Computed values

Interstitial Co in diamond-cubic Ge [Fd-3m] (at the measured lattice, charge +1, spin 1, about Td symmetry, nucleus: Ge with 4 Ge at 2.44 to 2.45 Å, 4.98 Å from the atom with the most spin, mean of 4 alike) was studied in r2SCAN on HSE06 geometries (remark: the isotropic part lacks core polarization), where its a$_{iso}$(⁷³Ge) equals 1.19 MHz and its ⁷³Ge axial hyperfine parameter b (defined by A∥ = a + 2b) equals 0.01 MHz.
The complex formed by aluminum incorporated on the germanium sublattice and phosphorus incorporated on the germanium sublattice in α-quartz germanium(IV) oxide [P3$_{1}$21] (charge +1, spin 1/2, about C1 symmetry, nucleus: Ge with 4 O at 1.73 to 1.75 Å, 3.99 Å from the atom with the most spin) was studied in PBEsol on HSE06 geometries (remark: HSE06, which gave the structure, may spread the hole too far; the isotropic part lacks core polarization), where its a$_{iso}$(⁷³Ge) equals 5.17 MHz and its ⁷³Ge axial hyperfine parameter b (defined by A∥ = a + 2b) equals -0.09 MHz.
Within DFT-HSE06, Cd on Si's site in zinc-blende SiGe [F-43m] (an ordered alloy, charge -1, spin 1/2, about Cs symmetry, nucleus: Ge with 4 Si at 2.40 to 2.41 Å, 3.79 Å from the atom with the most spin, mean of 2 alike) (remark: sensitive to the k-mesh; the isotropic part lacks core polarization) is found to have an a$_{iso}$(⁷³Ge) of -7.40 MHz and a ⁷³Ge axial hyperfine parameter b (defined by A∥ = a + 2b) of -2.21 MHz.